Within r2SCAN meta-GGA, TaVNi (Cmcm) is found to have a V/N of 13.9 Å³/atom.

Within r2SCAN+U, FeMo2O7 (P2_1/c) is found to have a V/N of 18.7 Å³/atom.

Within r2SCAN meta-GGA, RbYP2O6 (P-31c) is found to have a calculated band gap of 5.47 eV.

Within r2SCAN+rVV10, CsH4BO4 (C2) is found to have a total magnetic moment per atom of 0.00 Bohr magnetons per atom.

Within r2SCAN meta-GGA, CuZnAl4Sb5 (I-4) is found to have a V/N of 26.9 Å³/atom.

Zr2Mn3Sn (R-3m) was studied in DFT (PBE), where its maximum on-site magnetic moment equals 2.15 Bohr magnetons, its Js equals 0.16 T, its magnitude of the spin polarisation of the Fermi-level density of states equals 11 % and its energy advantage of parallel spin alignment over the best alternative arrangement equals -73 meV per magnetic atom.

CsPdBr3 (P6_3/mmc) was studied in r2SCAN+rVV10, where its E_f equals -1.08 eV/atom.

LiV2OF7 (Imm2) was studied in r2SCAN+U, where its V/N equals 11.7 Å³/atom.